DFT results

zinc-blende BeS (F-43m), +1% biaxial strain in the (110) plane
functional: QSGW
theoretical smallest valence-to-conduction band gap at the same k-point: 7.623 eV

CdO (Fm-3m)
functional: RPA@r²SCAN
ΔEf: -1.2 eV atom⁻¹
measured: formation enthalpy -61.7 kcal/mol (monteponite, 298 K)